According to HSE06, an In_Pb center (site 2 of 4) in Cd₂Pb₄Se₃Te₃ (Cm, No. 8) (substitution level 1/12) has a theoretical energy of the lowest unoccupied state relative to the highest occupied state of 0.000 eV.
According to rev-vdW-DF2, a neutral V_Ga center (5-fold site) in SrRhGa₃ intermetallic (I4mm, No. 107) (25 atoms per supercell, pure elements as reference) (remark: doubtful: it includes the strain energy of another functional's geometry) has a formation enthalpy of 1.59 eV.